When Sr2Cu3InGe4 [P-4m2] is calculated with r2SCAN, the avg. Bader charge (Sr) is 1.38 e, the avg. Bader charge (Cu) is -0.23 e, the avg. Bader charge (In) is 0.27 e and the avg. Bader charge (Ge) is -0.58 e.
We ran r2SCAN on Y2ScZr [P4mm] and found that its plasma frequency is 2.03 eV, its root mean square (RMS) electron velocity on the Fermi surface is 1.85 ×10⁵ m/s, its ρλ is 23.8 ×10⁻¹⁶ Ω m², its lowest plasma frequency ω_p is 1.92 eV, its maximum plasma energy ħω_p is 2.08 eV and its electrical resistivity times electron mean free path (ρ·λ) for transport along the best axis is 22.3 ×10⁻¹⁶ Ω m².
When CeTm3S6 [P21/m] is calculated with r2SCAN, the compression modulus is 79 GPa.
We ran r2SCAN on FeCoSb₄ [P2/m] and found that its DOS at the Fermi level (SOC included) is 0.20 per eV per atom.
When Li₃Ni₂F₇ [Cmc2₁] is calculated with r2SCAN+U, the max. atomic-sphere spin moment m_s is 1.74 μ_B, the average spin splitting in the highest 1 eV of occupied states is 0.011 eV, the mean spin splitting ⟨ΔE_s⟩ of the empty bands (lowest 1 eV) is 0.009 eV and the energy difference E_non-AM − E_AM between the most stable non-altermagnetic and altermagnetic orders is 0.0 meV per magnetic atom.
When Hf₂Pt₉Sb [P4/mmm] is calculated with r2SCAN, the Bader volume averaged over Hf sites is 11.3 Å³, the Bader volume averaged over Pt sites is 17.5 Å³ and the Bader volume averaged over Sb sites is 15.9 Å³.
We ran r2SCAN on Hf₄SiC₂S [P-6m2] and found that its ρλ along the worst axis is 36.6 ×10⁻¹⁶ Ω m².
We ran r2SCAN on Sr₂Zn₂GeSi [P-6m2] and found that its bare conduction-electron plasma energy E_p is 1.59 eV, its minimum unscreened plasma energy over polarizations is 0.80 eV, its lowest plasmon frequency is 12.01 eV, its α_s (opaque sample) is 54 %, its visible transmittance T_vis at a film thickness of 10 nm is 23 % and its spectral width of the indefinite-permittivity range is 0.00 eV.